DFT results

Compound; Symmetry; Theory; Theoretical band gap [eV]
Sc3GaC; No. 194; HSE12s; 0.0